{"formula": "CdS", "sg": "P63/mmc", "expt.": "CdS (P63mc): formation enthalpy = -0.8395 eV/atom (298 K)", "xc": "DFT (PBE)", "formation energy [eV per atom]": -0.47}
{"formula": "NbO10PTa2", "sg": "Amm2", "case": "on the lattice of Ta2NbVO10", "xc": "PBE0", "theoretical smallest direct gap [eV]": 5.284}
{"formula": "ordered GeSe0.5Te0.5", "sg": "P4/mmm", "case": "at 1.5 GPa", "xc": "r2SCAN meta-GGA", "elastic constant C44 [GPa]": 30.54, "Poisson's ratio (Hill average)": 0.192, "longitudinal speed of sound in a polycrystal [km/s]": 4.575, "transverse speed of sound in a polycrystal [km/s]": 2.824, "elastic Debye temperature [K]": 322.0}
{"formula": "GeSi3O8", "sg": "P-4", "case": "+3% uniaxial strain along [100]", "xc": "HSE06@PBE", "theoretical smallest direct gap [eV]": 7.028}
{"formula": "Hg5S3SeTe", "sg": "R3m", "case": "-3% biaxial strain in the (0001) plane", "xc": "DFT (PBEsol)", "energy relative to the unstrained cell [meV/atom]": 13.44, "mean in-plane stress, positive in tension [GPa]": -2.510}
{"formula": "BiSbSeTe2", "case": "ultrathin sheet, +4% biaxial strain in its plane", "xc": "DFT (PBE)", "mean distance to the nearest neighbour [Å]": 3.074, "height between the outermost atoms [Å]": 6.899, "shortest distance from Se to its first shell of neighbours [Å]": 3.089, "longest distance from Se to its first shell of neighbours [Å]": 3.147}
{"formula": "ScTaO4", "sg": "P-4m2", "xc": "DFT (PBE)", "electron effective mass [electron masses]": 0.65}
{"formula": "NbS4W", "case": "ultrathin sheet, -2% uniaxial strain in its plane, at right angles to a shortest lattice vector", "xc": "DFT (PBE)", "theoretical band gap [eV]": 0.00}
{"formula": "Hf2O9Pb3Zr", "sg": "Cmmm", "xc": "r2SCAN meta-GGA", "volume [Å³ per atom]": 14.2}
{"formula": "B4N3As", "sg": "P-6m2", "xc": "DFT-LDA", "theoretical smallest direct gap [eV]": 0.431}
{"formula": "AlIn3N6Sc2", "sg": "P1", "case": "at 7.5 GPa", "xc": "DFT (PBE)", "longest distance from In to its first shell of neighbours [Å]": 2.183, "change in volume [%]": -4.836}
{"formula": "LaPtSb", "sg": "P-6m2", "xc": "DFT (PBEsol)", "formation energy [eV per atom]": -1.16}
{"formula": "MoSSe", "case": "sheet, +2% biaxial strain in its plane", "xc": "SevenNet-0 (machine-learned potential)", "lowest optical phonon at the zone centre (negative if imaginary) [cm⁻¹]": 149.2}
{"formula": "Hf2Si4TaTi", "sg": "Pmm2", "xc": "DFT (PBE)", "theoretical band gap [eV]": 0.00}
{"formula": "Ni2Ru3", "sg": "P4/mmm", "xc": "SevenNet-0 (machine-learned potential)", "volume [Å³ per atom]": 12.8}
{"formula": "Ba3Sn2TiO9", "sg": "P4/mmm", "case": "+1.6% biaxial strain in the (100) plane", "xc": "BLYP", "electron effective mass [electron masses]": 0.21}